r2SCAN with HSE06 band edges predicts that Zn3Nb on amorphous SiO2 (remark: a learned potential made the glass; doubtful) has a p-type Schottky barrier height of 5.38 eV.
r²SCAN gives amorphous SiO2/HfO2 with a mixed-oxide dipole layer (75% Ga, 25% Sr) (remark: a learned potential made the glass) a ΔVt of -0.348 V, a thickness increase of 2.16 Å and an E_form per cation w.r.t. crystalline oxide of -0.164 eV.
r²SCAN predicts that simple cubic BaBiO3 has a net spin moment of 0.00 Bohr magnetons per atom.
r2SCAN+rVV10 predicts that a film of MoP2(021) on Cr5B3(101), coincidence cell 4 has a work of separation per unit area of 3.81 J/m^2, a shortest film–substrate distance of 2.10 Å and a work function difference (film minus the substrate) of 0.263 eV.
r2SCAN+rVV10 predicts that a film of Nb(100) on CaMoO4(001) (remark: this method failed a lab check: work of separation) has a work of separation per unit area of 2.34 J/m^2.
r2SCAN+rVV10 predicts that a film of AlF3(01-12) on Zr3GeO8(001) has a work of separation per unit area of 1.39 J/m^2, a shortest film–substrate distance of 1.90 Å and an interfacial dipole of 2.95 eV.
r2SCAN+rVV10 with HSE06 band edges predicts that Al2TiO5(010) grown on AlAs(110) has an E_v(film) - E_v(substrate) of -3.24 eV and an E_c(film) - E_c(substrate) of -0.496 eV.
r2SCAN+rVV10 gives I41/a SrZnF4(001) on I-4 Cu2ZnSnS4(100) a work of separation per unit area of 0.569 J/m^2, a shortest film–substrate distance of 1.99 Å and an interfacial dipole of 0.146 eV.
r2SCAN+rVV10 predicts that Fm-3m Ag(111) on I4/mmm Sr4P2O(001) has a shortest film–substrate distance of 2.57 Å and an interfacial dipole of 2.17 eV.
r2SCAN+rVV10 predicts that a film of CaSO4(100) on SnO2(110) has a work of separation per unit area of 0.564 J/m^2, a shortest film–substrate distance of 2.26 Å and an interfacial dipole of -0.682 eV.
r2SCAN+rVV10 with HSE06 band edges gives MoSe2(0001) grown on BaMg2Bi2(0001), coincidence cell 2 an E_v(film) - E_v(substrate) of -1.42 eV and an E_c(film) - E_c(substrate) of -0.585 eV.
r2SCAN+rVV10 gives a film of BiTi8O7(010) on Ru(10-10) a work of separation per unit area of 3.59 J/m^2, a shortest film–substrate distance of 2.27 Å and a work function difference (film minus the substrate) of -1.64 eV.
r2SCAN+rVV10 predicts that the Ag(001)–rock salt-type BaO(110) interface (remark: this method failed a lab check: a work of adhesion's change between two substrates) has an interface separation energy of 0.920 J/m^2, an adhesion energy W_ad (capped at twice the metal's surface energy) of 0.924 J/m^2 and an equilibrium contact angle of 107 °.
r2SCAN+rVV10 gives a film of ScAl3N4(010) [wurtzite (11-20)] on AlP(110) a work of separation per unit area of 1.36 J/m^2, a shortest film–substrate distance of 1.75 Å and an interfacial dipole of -1.88 eV.
r2SCAN+rVV10 gives a film of Na(100) on ZrRh3(100) a work of separation per unit area of 1.51 J/m^2, a shortest film–substrate distance of 2.77 Å and a work function difference (film minus the substrate) of -2.12 eV.
r2SCAN+rVV10 predicts that Fm-3m Al(111) on Fm-3m La(111) has a work of separation per unit area of 2.21 J/m^2, a shortest film–substrate distance of 2.91 Å and a work function difference (film minus the substrate) of 0.716 eV.